Computed values

formula; system; method; normal stress at 0% strain [GPa]; normal stress at 3% strain [GPa]; normal stress at 6% strain [GPa]; normal stress at 9% strain [GPa]
interstitial N at the Σ5 (210)[001] symmetric tilt grain boundary in fcc Cu; one N atom per 0.14 nm² of boundary, pulled along its normal at 0 K with the lateral lattice held, 30-site bicrystal 3.6 Å across at its narrowest with boundaries 12 Å apart, strain counted from the clean bicrystal's length, tension positive; RPBE; -5.5; -0.2; 4.1; 6.6